DFT results

[r2SCAN+rVV10] V_O near the a-HfO2/1L-WS2 interface, 1.6 Å into the amorphous HfO2 from interface 2, at a site bonded to 3 Hf (remark: one site in one model; shallow levels aren't counted; the defect moves or rebonds away from this site; a lower structure may be missing): stable charge across the gap of monolayer WS2 = 2 e